The (100) surface of AlSnS2 (space group I4/mcm) (15.6 Å film) was studied in HSE06 hybrid DFT, where its DOS near E_F (about ±0.2 eV) equals 0.127 states/eV per atom.